Calculated properties

Cd2SnO4 [Pbam], (010) surface, 5.0 Å film by PBE+D3(BJ) -> conduction band minimum below the vacuum level 4.68 eV
ordered GaTe0.5Se0.5 [P3m1, No. 156], nanosheet, N = 2 layers by PBE+D3(BJ) -> conduction band minimum below the vacuum level 3.93 eV